Formula, Space group, System, Functional, Remark, ω_max(Γ) [cm⁻¹], experiment
Fe2Co3Si (iron cobalt silicide), P-3m1, -, HSE06 hybrid DFT, without LO-TO splitting, 316, -
RbMgN3O6, R3, -, GGA-PBEsol, without LO-TO splitting, 1386, -
ZnPbP2 (zinc lead phosphide), I-42d, -, GGA-PBEsol, without LO-TO splitting, 334, -
MoFe3Si2, P4/mmm, "+1.6% uniaxial strain along [001], other dimensions held", HISS, without LO-TO splitting, 480, -
CoBiS (cobalt bismuth sulfide), Pmn2_1, +2.25% isotropic strain within the (010) plane, SevenNet-l3i5 (machine-learned potential), without LO-TO splitting, 256, -
AlInAu2S2Se2, C2, -2% isotropic strain within the (010) plane, GGA-PBEsol, without LO-TO splitting, 455, -
NbV3C4 (niobium vanadium carbide), Pmmm, -, MACE-MPA-0 (machine-learned potential), without LO-TO splitting, 682, -
Nb-Ni compound Nb4Ni, Fmmm, at p = 12 GPa, HSE06 hybrid DFT, without LO-TO splitting, 268, -
Zr-Ni-Cu compound ZrNi2Cu, I-4m2, -, SevenNet-l3i5 (machine-learned potential), without LO-TO splitting, 248, -
tin selenide, P2_1/m, at p = 1.5 GPa, PET-MAD-S 1.6 (machine-learned potential), without LO-TO splitting, 174, -
ordered Hf0.75Ti0.25O2, I-42m, -, GGA-PBEsol, without LO-TO splitting, 736, -
Sr3PbSe4 (strontium lead selenide), P4/mmm, -0.5% isotropic strain within the (001) plane, GGA-PBEsol, without LO-TO splitting, 155, -
Ag2TiSe3 (silver titanium selenide), Imm2, -, r2SCAN meta-GGA, without LO-TO splitting, 340, -
cubic perovskite strontium metasilicate, -, -, HSE06 hybrid DFT, without LO-TO splitting, 643, -
BeCdSn2SbAs3, Cm, "-3.6% biaxial strain in the (001) plane, other dimensions held", GGA-PBEsol, without LO-TO splitting, 554, -
RuO2, P42/mnm, -2.25% biaxial strain in the (001) plane, r2SCAN meta-GGA, without LO-TO splitting, 770, "unstrained RuO2 (rutile, P42/mnm): highest zone-centre phonon = 715 cm⁻¹ (B2g, highest of Raman-active modes only, Raman scattering)"